Simulation summary

crystal  symmetry  theory  remark  result  expt.
W2RhCu  I4/mmm  GGA-PBEsol  -  density 15.77 g/cm³; mean distance to the nearest neighbour 2.641 Å; lattice constant a 3.735 Å; lattice constant c 8.064 Å; mean distance from the Cu site to its 12 nearest neighbours 2.712 Å  -
GeSc2Te4  R-3m  r2SCAN+rVV10  -  density 5.487 g/cm³; mean distance to the nearest neighbour 2.888 Å; lattice constant a 4.151 Å; lattice constant c 40.94 Å; mean distance from the Sc site to its 6 nearest neighbours 2.950 Å  -
Ti2Pt2SnSi  R3m  r²SCAN  -  density 9.551 g/cm³; mean distance to the nearest neighbour 2.541 Å; lattice constant a 4.254 Å; lattice constant c 21.06 Å; mean distance from the Sn site to its 4 nearest neighbours 2.672 Å  -
copper iodide (CuI)  C2/m  rVV10  -  density 5.135 g/cm³; mean distance to the nearest neighbour 2.515 Å; lattice constant a 7.155 Å; lattice constant b 5.216 Å; lattice constant c 6.671 Å; β of the conventional cell 98.29 °  CuI (marshite, F-43m): density = 5.63 g/cm³
Pt-Cu compound PtCu  P4/mmm  r²SCAN  -  density 15.94 g/cm³; mean distance to the nearest neighbour 2.637 Å; lattice constant a 2.752 Å; lattice constant c 3.558 Å; mean distance from the Cu site to its 12 nearest neighbours 2.675 Å  PtCu (hongshiite, R-3m): density = 15.75 g/cm³
Nb-Ta-Al compound NbTaAl2  Cmmm  r²SCAN  -  density 8.193 g/cm³; mean distance to the nearest neighbour 2.819 Å; lattice constant a 5.644 Å; lattice constant b 8.353 Å; lattice constant c 2.819 Å; mean distance from the Nb site to its 12 nearest neighbours 2.865 Å  -
Y-Mn-Hg compound YMn2Hg  R3m  GGA-PBEsol  doubtful  density 8.666 g/cm³; mean distance to the nearest neighbour 2.645 Å; lattice constant a 4.174 Å; lattice constant c 15.22 Å; mean distance from the Hg site to its 6 nearest neighbours 2.709 Å  -
CsNaHgSe2  I-4m2  HSE  -  density 5.456 g/cm³; mean distance to the nearest neighbour 3.004 Å; lattice constant a 4.580 Å; lattice constant c 14.93 Å; mean distance from the Na site to its 4 nearest neighbours 2.783 Å  -
BiSnSbTe4  R3m  r2SCAN+rVV10  -  density 6.845 g/cm³; mean distance to the nearest neighbour 3.079 Å; lattice constant a 4.376 Å; lattice constant c 42.12 Å; mean distance from the Bi site to its 6 nearest neighbours 3.159 Å  -
Zr-V-Pb compound ZrVPb  I4/mmm  r²SCAN  -  density 9.488 g/cm³; mean distance to the nearest neighbour 2.848 Å; lattice constant a 4.012 Å; lattice constant c 15.19 Å; mean distance from the Pb site to its 9 nearest neighbours 2.879 Å  -
Pb5Sn3Se8  R-3m  r²SCAN  -  density 7.326 g/cm³; mean distance to the nearest neighbour 3.044 Å; lattice constant a 8.656 Å; lattice constant c 21.21 Å; mean distance from the Pb site to its 6 nearest neighbours 3.080 Å  -
scandium aluminum gallium oxide (Sc4Al3GaO12)  P-1  HSE  -  density 4.597 g/cm³; mean distance to the nearest neighbour 1.927 Å; lattice constant a 4.944 Å; lattice constant b 5.242 Å; lattice constant c 7.283 Å; mean distance from the Sc site to its 8 nearest neighbours 2.279 Å  -
palladium nickel silicide (PdNiSi2)  Pmn21  r²SCAN  -  density 6.849 g/cm³; mean distance to the nearest neighbour 2.337 Å; lattice constant a 3.395 Å; lattice constant b 5.380 Å; lattice constant c 5.874 Å; mean distance from the Pd site to its 10 nearest neighbours 2.586 Å  -
barium indium gallium silicide (Ba4In3Ga3Si2)  Imm2  r²SCAN  -  density 5.218 g/cm³; mean distance to the nearest neighbour 2.924 Å; lattice constant a 4.513 Å; lattice constant b 20.72 Å; lattice constant c 7.889 Å; mean distance from Ga to its 3 nearest neighbours 2.592 Å  -
Hf-Ta compound HfTa4  C2/m  GGA-PBEsol  -  density 16.37 g/cm³; mean distance to the nearest neighbour 2.831 Å; lattice constant a 13.71 Å; lattice constant b 4.667 Å; lattice constant c 2.882 Å; β of the conventional cell 97.13 °  -
GaGeAs  R-3m  r²SCAN  -  density 5.236 g/cm³; mean distance to the nearest neighbour 2.451 Å; lattice constant a 4.004 Å; lattice constant c 29.78 Å; mean distance from the As site to its 4 nearest neighbours 2.468 Å  -